Simulation summary

Formula, System, Functional, Remark, Result
fluorine-passivated α-Al2O3(0001) with 15.3 fluorine atoms per nm², "ligand transfer F* + GeCl4 → Cl* + GeFCl3, which hands Cl to a top Al atom (originally bonded to 3 O and 3 F), periodic surface cell, 1.37 nm² in area", rev-vdW-DF2//r2SCAN+rVV10, not checked against measurements; a surface atom is also pulled from its site, "reaction energy from the separated reactants to the adsorbed products, before desorption 2.04 eV"
the reaction HCHO* → CH2* + O* on Si-terminated tetragonal WSi2(112), -, RPBE//rev-vdW-DF2, not checked against measurements; the surface itself rearranges, ΔE_rxn (species adsorbed separately) -0.73 eV
reaction TiCpCl2* → TiCl2* + (Cp)* on Si-terminated C54-TiSi2(111), -, RPBE//rev-vdW-DF2, this method puts whole depositions too far uphill; the surface itself rearranges, ΔE_rxn (species adsorbed separately) 0.41 eV
"CH2C(CH)CH2(a) → CH2CCH2(a) + CH(a), IrAl(110), Al/Ir termination", -, RPBE//rev-vdW-DF2, not checked against measurements, ΔE_rxn (species adsorbed separately) 0.21 eV
amorphous TiO2 with 4.1 OH/nm², "reaction HfCpCl3 → Hf(C5H5)Cl2* + Cl* (HfCpCl3 = trichloro(cyclopentadienyl)hafnium), 1.46 nm² of surface per supercell", HSE06-D3(BJ)//r2SCAN+rVV10, not checked against measurements; one patch of a glass that a learned potential made; the product is barely a minimum, reaction energy from the separated reactants to the adsorbed products -1.70 eV
dissociation of adsorbed HCO into adsorbed CH and O on O-precovered Mo(110) (10.7 O atoms per nm²), slab area 1.12 × 10⁻¹⁴ cm² per cell, r2SCAN+rVV10//rev-vdW-DF2, not checked against measurements; the layer has a lower arrangement that the search missed, ΔE_rxn (species adsorbed separately) -1.44 eV
SiO* → O* + Si* on Ir(111), -, r2SCAN+rVV10//rev-vdW-DF2, not checked against measurements, ΔE_rxn (species adsorbed separately) 0.46 eV
CHCOH* → CCOH* + H* on Ru(0001), -, rev-vdW-DF2, not checked against measurements, ΔE_rxn (species adsorbed separately) 0.01 eV
elementary step Al(CH3)2BrCl* + * → Al(CH3)2Br* + Cl* on Al3Ti(110) with Al termination, -, optB88-vdW//rev-vdW-DF2, this method puts whole depositions too far uphill; an adsorbate has partly split, ΔE_rxn (species adsorbed separately) 0.18 eV
"SiO2 (amorphous, Si-CH3 coverage 4.1 nm⁻²)", "etch step (*O)3Si(CH3) + H2O(g) → (*O)2Si(CH3)(OH) + *OH (H2O breaking the Si-O back bond), at the silicon atom originally bound to oxygen at 1.62, 1.64 and 1.67 Å and to carbon at 1.85 Å, with the 1.62 Å bond being cleaved, 1.45 nm² slab model", HSE06-D3(BJ)//r2SCAN+rVV10 with a ωB97M-V cluster correction, not checked against measurements; may include the release of crowding strain; one patch of a glass that a learned potential made; one site of one small amorphous model, energy of reaction (infinitely separated reactants to product) 0.34 eV
germanium (100) surface in the 2×1 reconstruction with one hydrogen atom at each end of every dimer, "etch step (*Ge)2GeF2 + F2(g) → (*Ge)GeF3 + *GeF (F2 breaking the Ge-Ge back bond; once the site has reacted with 1 HF), simulation box with 1.28 nm² in-plane area", rev-vdW-DF2//r2SCAN+rVV10, not checked against measurements, energy of reaction (infinitely separated reactants to product) -5.82 eV; reaction energy ΔE at the best site identified (product minus isolated reactants) -5.98 eV
elementary step NbH2* + * → NbH* + H* on NbSi2(10-12) with Si termination, -, r2SCAN+rVV10//rev-vdW-DF2, this method puts whole depositions too far uphill; the surface itself rearranges, ΔE_rxn (species adsorbed separately) 0.00 eV
reaction AlH2(dmap)* → AlH(dmap)* + H* on Al/Ni-terminated NiAl(110), dmap: 1-dimethylamino-2-propoxide, rev-vdW-DF2, this method puts whole depositions too far uphill, ΔE_rxn (species adsorbed separately) -0.23 eV
OSG (SiCOH) with a Si-CH2-Si to Si-O-Si ratio of 1:3 (Si32C16O48H32 cell), "reaction Si-O + H2O → Si-OH + H-O of one molecule with one Si-O bond, one typical bond, r = 1.63 Å, θ(Si–O–Si) = 144°, nearest neighbors of attacked Si: 4 O, of leaving O: 2 Si", rev-vdW-DF2 on r2SCAN+rVV10 geometries, the same calculation in r2SCAN+rVV10 missed its lab check on reaction energies; the glass is a bond-switching model, "reaction energy ΔE referenced to the isolated molecule and the bare glass, negative if favorable 0.69 eV"
uncovered amorphous HfO2 surface, "etch step SF4(g) → 2 F (each on 1 Hf) + SF2 (on 1 O) (SF4 breaking its S-F bond), periodic surface cell, 1.19 nm² in area", r2SCAN+rVV10, not checked against measurements; one patch of a glass that a learned potential made, product energy with respect to the separated reactants -3.60 eV
"Si(100)-(2×1), with one Cl on each dimer atom", "etch step (*Ge)SiCl3 + *Ge-Cl → *Ge-*Ge + SiCl4(g) (SiCl4 leaving, with a neighbour's Cl; once the site has reacted with 2 Cl2; Ge in place of three of the site's Si neighbours), 1.18 nm² cell", HSE06-D3(BJ)//r2SCAN+rVV10, not checked against measurements; includes the strain of a crowded layer; other bonds change too, "ΔE to the adsorbed final state, prior to desorption -1.04 eV"
borophosphosilicate glass with three B and two P to 14 Si (modelled as Si28B6P4O75), "reaction P-O + H2O → P-OH + H-O of one molecule with one P-O bond, at one 1.58 Å bond picked for a low product, with the attacked P bonded to 4 O, and the leaving O to 1 P and 1 Si at an angle of 122° to the bond", rev-vdW-DF2 on r2SCAN+rVV10 geometries, the same calculation in r2SCAN+rVV10 missed its lab check on reaction energies; the glass is a bond-switching model; other bonds change too, "reaction energy ΔE referenced to the isolated molecule and the bare glass, negative if favorable -0.67 eV"
the reaction CH2CH2OH* → CH2CHOH* + H* on Cu(111), -, RPBE//rev-vdW-DF2, not checked against measurements, ΔE_rxn (species adsorbed separately) 0.06 eV
the reaction CH3CH2CH2* → CH3CH2CH* + H* on Si-terminated PtSi(011) (axes b < a < c), -, r2SCAN+rVV10//rev-vdW-DF2, not checked against measurements, ΔE_rxn (species adsorbed separately) 0.70 eV
H-terminated Si0.5Ge0.5(100)-(2×1) (one H per dimer atom), "reaction Ge-H* + GeH4 → Ge-GeH3* + H2, 1.22 nm² of surface per supercell", r2SCAN+rVV10, not checked against measurements; one random arrangement of the alloy, "reaction energy from the separated reactants to the adsorbed products -0.42 eV; reaction energy to the fully separated products, referenced to the separated reactants -0.41 eV; E_des of the gaseous product 0.01 eV"
CH3C* → CH2C* + H* on Si/Ti-terminated Ti5Si3(0001), -, RPBE//rev-vdW-DF2, not checked against measurements; the program warned about an electronic state; its magnetic state may differ from rev-vdW-DF2's, ΔE_rxn (species adsorbed separately) -0.50 eV
bare W(110), "reaction Ru(tmm)(CO)3 → C7H5O3Ru* + H* (by C-H scission; Ru(tmm)(CO)3 = tricarbonyl(trimethylenemethane)ruthenium) at a full inhibitor layer of acetylacetone (enol) (bound by Hacac → C5H7O2* + ½ H2; 2.7 per nm²), 1.48 nm² cell", r2SCAN+rVV10, not checked against measurements, reaction energy from the separated reactants to the adsorbed products 1.24 eV
the reaction cyclo[C(CHC)CCHCHCH]* → CCHCHCHCCHC* on Rh(211), -, r2SCAN+rVV10//rev-vdW-DF2, not checked against measurements; the slab's lower magnetic state isn't used, ΔE_rxn (species adsorbed separately) -0.21 eV
"CHCC(a) → CH(a) + C2(a), CoAl(110), Al/Co termination", -, r2SCAN+rVV10//rev-vdW-DF2, not checked against measurements; the program warned about an electronic state; the slab's lower magnetic state isn't used, ΔE_rxn (species adsorbed separately) -0.04 eV